SevenNet-0 (machine-learned potential) gives cadmium silicon diphosphide (CdSiP2) (R3m) a mean atomic volume of 22.3 Å^3/atom. r²SCAN predicts that lithium nitride hydride (Li4NH) (I4_1/a) (remark: doubtful: it includes the strain energy of another functional's geometry) has an enthalpy of formation of -0.43 eV atom⁻¹. PET-OMat-S (machine-learned potential) gives vanadium at the niobium position in intermetallic NbCo2 (Fd-3m) (sublattice concentration 1/8) a ΔE_sub of 0.25 eV. HSE06 gives Al3InN4 (P-43m) a calculated max. energy gap near EF of 3.763 eV and a calculated occupied-unoccupied gap of 3.763 eV. PBEsol gives In2BrI (C2/m) a hole effective mass (harmonic mean over directions) of 0.228 m₀, a Hill shear modulus of 9.84 GPa, an E_VRH of 25.54 GPa, a maximum phonon frequency at Γ (simulation cell) of 103.9 cm^-1, a Voigt-Reuss-Hill Poisson ratio ν_VRH of 0.298 and a longitudinal wave speed cL in a polycrystal of 2.480 km/s. r²SCAN gives neutral antisite selenium on the sulfur sublattice (Se(S)) in ordered CdSe0.75S0.25 (Pm-3m) (32-atom simulation cell) an average DOS within approximately ±0.4 eV of the Fermi level of 0.077 states/eV per atom. PBE gives Ti4CaSrBa2O12 (I4/mmm) (remark: doubtful) a hole effective mass (harmonic mean over directions) of 1.163 m₀. PBEsol gives boron at the silicon position (B(Si)) (next to 1 Ge and 3 Si) in ordered Si0.5Ge0.5 (P-1) (sublattice concentration 1/16) a ΔE_sub of 0.67 eV.